HfPtSi (Pnma), r2SCAN structure, axes b < a < c; LAK (remark: its Fermi surface is small, so slight doping could change this greatly); resistivity–mean free path product for transport along a, constant-λ approximation 199 ×10⁻¹⁶ Ω m²; product of bulk resistivity and electron mean free path for current along b, with constant mean free path 112 ×10⁻¹⁶ Ω m²; ρλ along the c axis at constant λ 213 ×10⁻¹⁶ Ω m²; ρλ (constant λ, from direction-averaged σ) 161 ×10⁻¹⁶ Ω m²
tetragonal lanthanum disilicide (I4_1/amd, No. 141), off-center Cl_Si; r²SCAN; ΔV_rel, 216-site supercell 20.2 Å3; nearest defect atom–La distance 2.69 Å; distance of the Cl defect atom from the centre of its site 1.25 Å; Bader net charge of the chlorine atom forming the defect -0.80 e
gaseous Zr(NH2)2(NMe2)2, name: diamidobis(dimethylamido)zirconium; ωB97X-D3(BJ); Hirshfeld charge q(Zr) 0.70 e; net Hirshfeld charge per NH₂ group -0.20 e; Hirshfeld charge on each NMe2 ligand -0.15 e
non-crystalline SiO2 with 4.1 surface OH groups per square nanometer, tricarbonyl(trimethylenemethane)ruthenium adsorbed on a full inhibitor layer of pivalic acid (bound by tBuCOOH + OH* → C5H9O2* + H2O; 2.8 per nm²), less one molecule per cell,, 1.45 nm² cell; optB88-vdW//r2SCAN+rVV10 (remark: not checked against measurements; one patch of a glass that a learned potential made; the slab has a lower form); energy of molecular adsorption, with negative values meaning bound -0.96 eV
a-InZnO (In:Zn = 1:3), O atom (bonded to 2 In and 2 Zn at 1.96 to 2.19 Å), defect-free, quenched sample 3; r2SCAN with semicore states (remark: such values missed their lab check; a learned potential made the glass); NQCC C_Q for ¹⁷O -1.95 MHz
a single Mo adatom on bare WC(0001), ending in W; RPBE (remark: the same calculation in r2SCAN+rVV10 missed its lab check on metal adatoms); E_ads (vs. isolated atom, negative = bound) -4.377 eV
free-standing (001) slab of polar orthorhombic (Pca21) ZrO2 with 6 cation layers, polar axis c, with 3 H2O taken up on each face per 27 Å² cell, faces named by its polarization as cut; r2SCAN on r2SCAN+rVV10 geometries (remark: not checked against measurements; the film left that phase as it relaxed, and what it became depends on the search; some molecules are loosely bound and turn easily; sensitive to the arrangement of H); vacuum level of the positively polarized surface relative to the negatively polarized surface 0.84 eV
amorphous InGaZnO4 (a-InGaZnO4), In atom (neighbours O at 2.06, 2.13, 2.13, 2.24 and 2.33 Å; nearest metal In at 3.22 Å; 2.09 Å from the defect) at an O vacancy (charge +1; the missing O was bonded to 2 In, 1 Ga and 1 Zn; nearest metals In at 1.8 Å, In at 2.1 Å, Ga at 2.1 Å, Zn at 2.7 Å and In at 3.1 Å); HSE06 on r2SCAN geometries (remark: not checked against measurements; a learned potential made the glass; this method's Ga and In couplings were 30 to 70% too small in two measured radicals; the isotropic part lacks core polarization); isotropic part of the ¹¹⁵In hyperfine tensor 1288 MHz; ¹¹⁵In HFCC (smallest-magnitude principal component) 1246 MHz; ¹¹⁵In A-tensor principal value (middle by absolute value) 1249 MHz; ¹¹⁵In hyperfine interaction along the principal axis of strongest coupling 1368 MHz